* KBiSSe (Cm): PET-OMAD-S+D3(BJ) (machine-learned potential) E_form -0.88 eV per atom
* Ag-In compound Ag7In (Pmmm), in the Ag7Al lattice: DFT (PBEsol) bulk modulus K 142 GPa
* rubidium palladium platinum oxide Rb2PdPtO4 (Amm2), +2.4% equibiaxial strain in (100): OFR2 DOS within ~0.2 eV of E_F 0.796 states/eV per atom
* barium cobalt nickel antimonide Ba2CoNiSb2 (P-6m2): hybrid DFT (HSE06) (remark: doubtful) lowest zone-centre optic mode frequency (negative when imaginary) -322.3 cm-1